Calculated properties

Rb4Ni7In2 (R-3m, no. 166) / PBE / largest spin moment on one atom: 0.710 μB
NiAs2O4 (P42/mbc, no. 135) / PBEsol / largest spin moment on one atom: 1.549 μB
La2ScFeO6 (R-3, no. 148) / PBE+U / largest spin moment on one atom: 3.990 μB
LuGdO3 (P3m1, no. 156) / LDA (VWN) / largest spin moment on one atom: 6.876 μB
chromium orthoniobate (I-4m2, no. 119), +1% biaxial strain in the (110) plane / r²SCAN+rVV10 / largest spin moment on one atom: 2.856 μB
CsCuVF6 (C2/c) / r2SCAN / largest spin moment on one atom: 1.780 μB
Li4Mn5Sn3O16 (Cm, no. 8) / r2SCAN / largest spin moment on one atom: 4.430 μB
La2FeAlO6 (R-3, no. 148), +1.6% biaxial strain in the (0001) plane / PBE+U / largest spin moment on one atom: 4.188 μB